Simulation summary

* breakup of free W(CO)2(NO)⁺ into the NO⁺ fragment ion and its neutral partner W(CO)2: ωB97M-V//ωB97X-D3(BJ) (remark: not checked against measurements) dissociation energy at 0 K 5.52 eV
* the gas-phase dissociation FeCl2(CO)3⁺ → FeCl(CO)3⁺ + Cl: ωB97M-V//ωB97X-D3(BJ) (remark: not checked against measurements; a ground state's spin is unsure) dissociation energy at 0 K 1.67 eV
* the gas-phase dissociation FeCpH⁻ → FeH + Cp⁻: ωB97M-V//ωB97X-D3(BJ) (remark: not checked against measurements; unsure, as CCSD(T) disagrees) dissociation energy at 0 K 2.60 eV
* formation of the I⁺ fragment ion from gaseous SnI3⁺ by neutral loss of SnI2: ωB97M-V//ωB97X-D3(BJ) (remark: not checked against measurements) dissociation energy at 0 K 3.55 eV
* cleavage of the free Ga(PH3) cation into Ga⁺ and a neutral PH3 fragment: ωB97M-V//ωB97X-D3(BJ) (remark: not checked against measurements) dissociation energy at 0 K 0.76 eV
* gas-phase dissociation SiEt(NMe2)⁺ → SiEt⁺ + NMe2: ωB97M-V//ωB97X-D3(BJ) (remark: not checked against measurements) dissociation energy at 0 K 3.12 eV
* gas-phase dissociation GeH3(SMe)⁺ → GeH2(SMe) + H⁺: ωB97M-V//ωB97X-D3(BJ) (remark: not checked against measurements) dissociation energy at 0 K 8.14 eV
* the gas-phase dissociation PO2I⁺ → POI⁺ + O: ωB97M-V//ωB97X-D3(BJ) (remark: not checked against measurements) dissociation energy at 0 K 3.86 eV
* gas-phase dissociation ScCl2(OMe)⁻ → ScCl(OMe)⁻ + Cl: ωB97M-V//ωB97X-D3(BJ) (remark: not checked against measurements) dissociation energy at 0 K 5.46 eV
* gas-phase dissociation TiMeCl⁻ → TiMe⁻ + Cl: ωB97M-V//ωB97X-D3(BJ) (remark: not checked against measurements; a ground state's spin is unsure) dissociation energy at 0 K 5.20 eV
* gas-phase dissociation S2⁻ → S⁻ + S, parent molecule: disulfur: ωB97M-V//ωB97X-D3(BJ) (remark: not checked against measurements) dissociation energy at 0 K 4.03 eV
* gas-phase dissociation HfCl3(NEtMe)⁻ → HfCl3 + NEtMe⁻: ωB97M-V//ωB97X-D3(BJ) (remark: not checked against measurements) dissociation energy at 0 K 4.25 eV
* gas-phase dissociation InH(NMe2)⁺ → InH⁺ + NMe2: ωB97M-V//ωB97X-D3(BJ) (remark: not checked against measurements) dissociation energy at 0 K 2.61 eV
* gas-phase dissociation Cu(nacnac)(CO)⁺ → Cu(CO)⁺ + nacnac, nacnac: N,N'-dimethyl-2,4-pentanediiminato: ωB97M-V//ωB97X-D3(BJ) (remark: not checked against measurements) dissociation energy at 0 K 4.24 eV
* the gas-phase dissociation Zr(CH2SiMe3)Cl3⁻ → ZrCl3⁻ + CH2SiMe3: ωB97M-V//ωB97X-D3(BJ) (remark: not checked against measurements; a ground state's spin is unsure) dissociation energy at 0 K 3.07 eV
* the gas-phase dissociation ZrMeCl⁺ → ZrCl + CH3⁺: ωB97M-V//ωB97X-D3(BJ) (remark: not checked against measurements; a ground state's spin is unsure) dissociation energy at 0 K 6.24 eV